When a surface Ru atom (bonded to H, 6 Al and 4 Ru; 0.1 Å above the adsorbate-free surface's top heavy atom) beside intact adsorbed SiH3(NEt2) on bare RuAl(110) surface (θ = 1.00 nm⁻²) is calculated with r2SCAN ΔSCF on r2SCAN+rVV10 geometries (remark: its lab check passed, but had no case like this; its calibration, in a metal, may not carry over; at best metastable, as a reacted form is lower), the Ru 3d5/2 core-electron binding energy (CEBE) from E_F on a scale anchored to one measured line is 278.64 eV. We ran r2SCAN ΔSCF on r2SCAN+rVV10 geometries on a surface Ru atom (bonded to 9 Ru, and to Si of the adsorbate; 1.2 Å below the adsorbate-free surface's top heavy atom) beside reacted SiBr4 (split into Br2Si (on O and Ru) and 2 × Br (on Ru)) on Ru(0001) surface with a 1/4 ML p(2×2) oxygen adlayer in hcp hollow sites (θ = 0.99 nm⁻²) (remark: its lab check passed, but had no case like this; other products may be lower) and found that its Ru 3d5/2 core-electron binding energy (CEBE) from E_F on a scale anchored to one measured line is 279.70 eV, its binding energy offset of the ruthenium 3d5/2 photoemission peak from the substrate's own peak is -0.29 eV, its initial-state Ru 3d5/2 chemical shift referenced to the substrate signal is -0.34 eV and its final-state relaxation term in BE(Ru 3d5/2) − BE(substrate Ru 3d5/2) is 0.05 eV.